Calculated properties

(2×2)-O_hcp/Ru(0001) at θ_O = 0.25, C atom (bonded to 3 H and C) of intact adsorbed BuNH2, at a coverage of 0.99/nm²
functional: RPBE ΔSCF on r²SCAN+rVV10 geometries
remark: not checked against measurements; the hole is probably overscreened in this small cell
core-level C 1s binding-energy shift (relative to C bonded to 3 H and C in gaseous BuNH2, after adding the adsorbate-free surface's work function): -0.74 eV

free-standing (-101) slab of monoclinic (P21/c) Hf<sub>0.5</sub>Zr<sub>0.5</sub>O<sub>2</sub> with 8 cation layers, Hf and Zr alternating plane by plane, 3 surface O swapped one-for-one for NH on each side of a cell of area 35 Å²
functional: r²SCAN+rVV10
remark: not checked against measurements
out-of-plane distance between metal-ion layers 1 and 2, numbered from each free surface and averaged over the two: 1.569 Å
out-of-plane distance between metal-ion layers 2 and 3, numbered from each free surface and averaged over the two: 2.015 Å
out-of-plane distance between metal-ion layers 3 and 4, numbered from each free surface and averaged over the two: 2.009 Å
out-of-plane distance between metal-ion layers 4 and 5, numbered from each free surface and averaged over the two: 1.990 Å

monoclinic HfO<sub>2</sub>, Ti–H complex (Ti<sub>Hf</sub>–H<sub>i</sub>), q = +1
functional: r2SCAN
remark: such values missed their lab check
ΔE<sub>B</sub>(O 1s) w.r.t. perfect bulk (initial-state approx., 1 atom, 1.2 Å from defect center): 1.68 eV
initial-state ΔE<sub>B</sub>(O 1s), defective minus perfect crystal, for a single atom 1.9 Å from the defect centre (lower signed value of 2 site types there): 0.13 eV
initial-state O 1s core-level shift (CLS, binding-energy scale) from pristine bulk for one atom in the shell 1.9 Å from the defect center, higher in value of the shell's 2 site classes: 0.23 eV
ΔE<sub>B</sub>(O 1s) w.r.t. perfect bulk (initial-state approx., 1 atom, 2.2 Å from defect center): 0.33 eV
ΔE<sub>B</sub>(O 1s) w.r.t. perfect bulk (initial-state approx., 1 atom, 2.5 Å from defect center): 0.77 eV
ΔE<sub>B</sub>(O 1s) w.r.t. perfect bulk (initial-state approx., 1 atom, 2.8 Å from defect center): 0.48 eV

amorphous In-Ga-Zn-O (In:Ga:Zn = 2:2:1), 28 In atoms, defect-free, melt-quenched sample 1
functional: r2SCAN
remark: not checked against measurements; a learned potential made the glass
one-sigma scatter of initial-state 1s BE shifts among In atoms: 0.28 eV
lowest In 1s core-electron binding energy (CEBE) shift from the site average in the initial-state picture: -0.78 eV
maximum ΔE<sub>B</sub>(In 1s) (initial-state, relative to the atoms' mean): 0.40 eV